First-principles data

PdCo2 in C2/c
functional: DFT (PBEsol)
density of states within about 0.2 eV of the Fermi level: 0.983 states/eV per atom
spin polarisation near the Fermi level: -72.59 %
largest spin moment on one atom: 1.770 μB

TlAlAs2 in #123, at 4.5 GPa
functional: PET-MAD-S 1.6 (machine-learned potential)
lowest optical phonon at the zone centre (negative if imaginary): 44.29 cm⁻¹

Na2O in #225, -2.4% uniaxial strain along [111]
functional: GW (G0W0@PBE)
computed band gap: 3.5 eV

SnSSe, sheet
functional: DFT (PBEsol)
remark: doubtful: the gap is so narrow that the bands may be crossed or inverted
computed band gap: 0.1 eV

MnCoNi6 in #123, -1% uniaxial strain along [001]
functional: DFT (PBEsol)
mean transverse strain: 0.380 %

CaY in #221, -1% uniaxial strain along [110]
functional: PET-MAD-S 1.6 (machine-learned potential)
lowest optical phonon at the zone centre (negative if imaginary): 173.0 cm⁻¹

ZrNb5N6 in #187
functional: DFT (PBEsol)
remark: doubtful
mean distance from the Zr site to its 6 nearest neighbours: 2.250 Å

CsLuTi2O6 in Amm2
functional: SevenNet-l3i5 (machine-learned potential)
lowest optical phonon at the zone centre (negative if imaginary): -41.98 cm⁻¹